Calculated properties

tungsten segregated at the Cu(111)∥C-terminated 3C-SiC(-1-1-1) coincidence interface, 1 solute per 0.72 nm², 13:9 surface unit cell match, twist angle 13.9°, SiC strain -1.4% and -1.4% by r²SCAN (remark: not checked against measurements; an idealized interface, with no sites tried inside the SiC; includes a transfer of charge that parted faces wouldn't have) => surface segregation energy E_seg^surf relative to substitution in bulk Cu, solute on the SiC fracture surface (negative if bound) -1.56 eV
Mo at the Σ3 (112)[1-10] symmetric tilt grain boundary in fcc Cu, one solute atom per 0.63 nm² by r²SCAN (remark: not checked against measurements) => solute segregation energy at the as-cleaved fracture surface, no redistribution to more stable sites, relative to a substitutional site in bulk Cu (negative means attraction to the surface) 0.25 eV
vanadium at the coincidence-lattice interface of copper (111) with the titanium-terminated (111) face of TiN, 1 solute per 0.66 nm², 4:3 surface unit cell match, twist angle 30°, TiN strain -2.4% and -2.4% by r²SCAN (remark: not checked against measurements; an idealized interface, with no sites tried inside the TiN; the conductor would break within itself first) => free-surface segregation energy of a substitutional solute in copper, segregated to the Cu fracture surface (negative if bound) 0.00 eV
Sn at the coincidence interface of Cu(111) with two sheets of 2H-MoS2, one solute atom per 1.04 nm², matched at 19:12 surface cells, rotated by 6.6°, MoS2 strained by -0.2% and -0.2% by r2SCAN+rVV10 (remark: not checked against measurements; an idealized interface, with no sites tried inside the MoS2) => free-surface segregation energy of a substitutional solute in copper, segregated to the Cu fracture surface (negative if bound) -1.55 eV